[a learned potential (on structures that it relaxed and DFT didn't)] monoclinic lanthanum iron gallium oxide La2FeGaO6 (P21/c), ion: O, by: vacancy, directions: 1: E_m(V_O) along the lowest-barrier path (MLIP) = 0.44 eV
[a learned potential (on structures that it relaxed and DFT didn't)] triclinic Li4TeO5 (P-1), ion: O, by: vacancy, directions: 1: E_m(V_O) along the lowest-barrier path (MLIP) = 2.15 eV